Calculated properties

| Compound | Symmetry | Case | Functional | Result |
|---|---|---|---|---|
| PbCd2S3 | P-3m1 | - | SCAN | electron effective mass 0.23 m0 |
| RaSr2PdO5 | Immm | -0.8% uniaxial strain along [010] | PBEsol | mean atomic volume 15.2 A^3/atom |
| C11H7N | P21 | at 6 GPa | r2SCAN+D3(BJ) | calculated minimum direct band gap 2.462 eV |
| PbBeNa2P2 | P3m1 | - | PBEsol | G_Hill 18.23 GPa; isotropic Young's modulus in the Voigt–Reuss–Hill (VRH) scheme 47.21 GPa; C11 111.0 GPa; C12 25.91 GPa; C13 12.41 GPa |
| Hf2InTe4 | P2/m | - | SevenNet-l3i5 (machine-learned potential) | mean atomic volume 34.7 A^3/atom |
| AlMoV2 | P42/mmc | -1.5% uniaxial strain along [110], other dimensions held | LDA | electronic DOS in a window of about ±0.2 eV centered on the Fermi energy 1.412 states/eV per atom |
| Mg3CuO4 | R-3m | on the lattice of CdMg3O4 | PBEsol+U | magnetic moment per atom 0.12 μ_B/atom |
| Zn2AuPdTi8 | I4/mmm | - | PET-OMAD-S (machine-learned potential) | G_Hill 39.16 GPa; isotropic Young's modulus in the Voigt–Reuss–Hill (VRH) scheme 106.0 GPa; C11 159.1 GPa; C12 83.83 GPa; C13 117.5 GPa; C33 135.8 GPa |
| Ag4Au3Sr2 | Fmmm | +1.5% uniaxial strain along [001] | HISS | mean atomic volume 22.4 A^3/atom |
| BAl2Sb2As | P3m1 | - | r2SCAN | C44 30.07 GPa; isotropic Poisson ratio (VRH) 0.308; empirically estimated Vickers hardness 4.187 GPa; aggregate compressional wave velocity V_P 4.778 km s⁻¹; polycrystalline transverse sound velocity 2.518 km s⁻¹; Debye temperature from elastic constants 289.6 K |
| TlOsBr6 | R-3m | +0.75% uniaxial strain along [11-20] | r2SCAN | mean atomic volume 32.3 A^3/atom |
| Al2TeS4 | C2/m | - | rMS-RPBEl | electron effective mass 0.47 m0 |